[HSE06 on r²SCAN geometries] cubic InP (F-43m, No. 216), Cu in an interstitial site at the In core of the perfect 60° dislocation, Burgers vector 1/2⟨110⟩, line along ⟨110⟩, glide plane (111), core structure: glide set, with a 5/7 ring and a single period, one defect per 16.7 Å of line (remark: not checked against measurements): most stable charge state at the dislocation core with the Fermi level at mid-gap = 1 e, ground-state charge of the defect in bulk material away from the dislocation, E_F at the middle of the band gap = 1 e